First-principles data

formula, symmetry, system, method, remark, highest-frequency Γ mode without LO–TO splitting [cm^-1]
cadmium tin selenide (CdSnSe2), P4/mmm, -, BEEF-vdW, without LO-TO splitting, 110
magnesium lanthanum rhodium germanide (MgLaRhGe2), I-4m2, -, HSE03, without LO-TO splitting, 309
YBiO2I2, P4mm, +1% biaxial strain in the (001) plane, MACE-MPA-0+D3(BJ) (machine-learned potential), without LO-TO splitting, 464
AgF2, P21/c, -0.5% biaxial strain in the (001) plane, GGA-PBEsol, without LO-TO splitting, 466